DFT results

compound & space group & system & method & N(E) within ~0.4 eV of E$_F$ [states/eV per atom] \\
\hline
K$_2$HfTaO$_6$ & Fm$\bar{3}$m & potassium-site rubidium, 1 in every 8 substituted & SG4 & 0.484 \\
VNi$_2$Zn & P4/mmm & neutral v$_\text{Ni}$, 32-atom supercell & PBEsol & 0.735 \\
Ba$_2$Pt$_6$GaGe & R-3m & - & r2SCAN+SOC & 0.379 \\
Ta$_2$AlC MAX phase & - & Pt$_\text{Al}$, 1 out of 8 & HSE06 & 0.296 \\
Rb$_2$NbCl$_4$Br$_2$ & I4/mmm & - & TPSS & 0.797 \\
RhIr2Te6 & C2/m & Bi substituting for Te (next to 3 Ir), 4.17% Bi & LDA & 0.333 \\
TiCoPtAl & I-4m2 & - & LDA & 0.664 \\
Pt2In3 & P-3m1 & Hf substituting for In (11-fold site), 5.56% Hf & HSE06 & 0.216 \\